DFT results

With DFT-PBEsol, we obtain for C substituting for O in NiAl2O4 (I41/amd) (1 in 16) a density of states within about 0.4 eV of the Fermi level of 0.315 states/eV per atom, a spin polarisation near the Fermi level of -65.93 %, a net spin moment of the cell of 5.917 μB and a largest spin moment on one atom of 1.538 μB.

Calculations on a (100)-oriented surface of Ca2CdAs2 (No. 36) (8.6 Å film) with DFT (LDA) (remark: doubtful: it includes the strain energy of another functional's geometry) yield a surface energy of 1.05 J/m2.

With DFT-PBEsol, we obtain for Ru2Ir2Co5Pt (No. 12) a formation energy of 0.10 eV/atom.

Calculations on a sulfur dopant on an oxygen site in PbO2 (No. 58) (1 in 16) with SevenNet-0 (machine-learned potential) yield a substitution energy of 2.08 eV.

With PET-OMat-S (machine-learned potential), we obtain for Ru2Rh2Co3 (No. 8) a volume of 12.9 Å³/atom.

With DFT (r2SCAN), we obtain for a (110)-oriented surface of HfTiCu (No. 129) (6.5 Å film) a mean distance to the nearest neighbour of 2.617 Å, a distance between the film's outermost nuclei of 4.358 Å and a shortest distance between two atoms of 2.538 Å.

Calculations on a neutral zinc-on-tellurium antisite in Hg2Zn3Se4Te (No. 160) (40-atom cell, from the pure elements) with DFT (LDA) (remark: doubtful: it includes the strain energy of another functional's geometry) yield a formation energy of 4.45 eV.

With DFT (r2SCAN), we obtain for Mg2LaCo9 (No. 12) a density of states within about 0.4 eV of the Fermi level of 0.852 states/eV per atom, a spin polarisation near the Fermi level of -62.55 % and a largest spin moment on one atom of 1.810 μB.

Calculations on a neutral sulfur interstitial in HfSTe (No. 11) (24-atom cell) with sX-LDA yield a theoretical widest gap near the Fermi level of 0.394 eV and a theoretical gap between filled and empty levels of 0.394 eV.

Calculations on La2YScO6 (No. 146) with DFT-PBEsol yield a formation energy of -3.48 eV/atom.

Calculations on a selenium dopant on an oxygen site in ScCuOS (No. 166) (1 in 8) with r2SCAN+D3(BJ)-ATM yield a substitution energy of 5.32 eV.

With DFT (r2SCAN), we obtain for Co3NiCu3 (I4mm) a volume of 11.1 Å³/atom.

With hybrid DFT (HSE06), we obtain for the (100) surface of YFe2GeP (I4mm) (3.9 Å film) a theoretical band gap of 0.00 eV.

Calculations on the (001) surface of MgLa2 (Cmcm) (5.7 Å film) with DFT-PBEsol (remark: doubtful: the cells may differ in a second way, such as a distortion that only some of them made, so their differences needn't come from the stated change) yield a density of states within about 0.2 eV of the Fermi level of 1.412 states/eV per atom.

Calculations on a neutral Ti-on-Hf antisite in HfTiRh6 (P4/mmm) (32-atom cell) with vdW-DF-cx yield a density of states within about 0.4 eV of the Fermi level of 0.928 states/eV per atom.

With DFT (r2SCAN), we obtain for a mercury dopant on a thallium site (9-fold site) in GdTl9Te6 (No. 87) (1 in 18) (remark: doubtful) a net spin moment of the cell of 13.97 μB and a largest spin moment on one atom of 7.063 μB.